First-principles data

* ordered Cd0.4Zn0.6S0.4Se0.6 (R3m, no. 160): HSE06 hybrid DFT calculated E_g^dir 1.754 eV
* Ba2AuCu (R3m, no. 160), ε = +2.4% along [1-100], all other strain components zero: DFT (PBEsol) lowest zone-centre optic mode frequency (negative when imaginary) 45.78 cm-1